{"compound": "Ca2HfGeO6", "space_group": "Fm-3m", "method": "MACE-MPA-0 (machine-learned potential)", "mean atomic volume [Å³/atom]": 12}
{"compound": "GeS3Se3Sn2", "space_group": "Cm", "system": "nanosheet, 2 layers", "method": "LDA", "cleaving energy [J m-2]": 0.3}